Q: What does DFT (PBEsol) give for MgSnO$_2$ (space group #166)?
A: The volumetric mass density is 5.813 g/cm3, the average nearest-neighbor distance ⟨d$_{NN}$⟩ is 2.246 Å, the unit-cell edge length a is 3.189 Å, the c-axis lattice parameter is 17.03 Å and the average distance from the Sn site to its 6 nearest neighbors is 2.517 Å.

Q: What does r2SCAN meta-GGA give for ZrP$_2$S$_6$ (space group #43)?
A: The volumetric mass density is 2.284 g/cm3, the average nearest-neighbor distance ⟨d$_{NN}$⟩ is 2.080 Å, the unit-cell edge length a is 7.940 Å, the unit-cell parameter b is 11.53 Å, the c-axis lattice parameter is 21.95 Å and the average distance from the Zr site to its 6 nearest neighbors is 2.576 Å.